Computed values

At the DD-r2SCANH with spin-orbit coupling level, PbLuAgF6 (P-6) shows a calculated VBM–CBM gap of 7.03 eV.

At the HSEsol level, Tl2GeS3 (P-1) shows a magnetic moment of 0.00 Bohr magnetons per atom.

According to r²SCAN, the lithium nickel oxide Li3Ni2O5 (C2/m) has a heat of formation of -1.61 eV atom⁻¹.

At the HSEsol level, Cs2KSbBr6 (Fm-3m) shows a magnetic moment of 0.00 Bohr magnetons per atom.

At the r²SCAN level, the Cs-Tl-Pb compound CsTlPb (P1) (no spin) shows a heat of formation of -0.22 eV atom⁻¹.

At the r²SCAN level, the barium strontium calcium telluride BaSrCa2Te4 (P4/nmm) shows a cell volume per atom of 37.0 Å3/atom.

At the r2SCAN+rVV10 level, the rubidium yttrium chloride Rb3YCl6 (P4_2/m) shows a magnetic moment of 0.00 Bohr magnetons per atom.

According to r2SCAN+U, MnVO3 (P-1) has a cell volume per atom of 10.6 Å3/atom.

At the r²SCAN level, Cr2H2F3 (C2/c) shows a volumetric mass density of 3.78 g/cc, an energy above the convex hull of competing phases of 140 meV atom⁻¹, a cohesion energy of 3.68 eV atom⁻¹ and a density of states at the Fermi level of 0.08 per eV per atom.

According to r²SCAN, CsRhPd4As3 (Cmcm) has a cell volume per atom of 19.3 Å3/atom.

According to r²SCAN, SrZn5 (P6/mmm) has a shear modulus of 36.9 GPa and a Young's modulus E of 93 GPa.

At the r²SCAN level, KCu2AuF8 (C2/m) shows a heat of formation of -1.85 eV atom⁻¹.

According to r2SCAN+U, Na2CoSi4O10 (P-1) (remark: the magnetic order is undecided) has a magnetic moment of 0.18 Bohr magnetons per atom.

At the r²SCAN level, the Sc-Co-Sn compound Sc3Co2Sn (P-4m2) shows a calculated VBM–CBM gap of 0.00 eV.

According to PBE, U7Pb2B10 (P-3m1) has a cell volume per atom of 13.9 Å3/atom.

According to r2SCAN+rVV10, rhombohedral bismuth ferrite has a heat of formation of -1.54 eV atom⁻¹.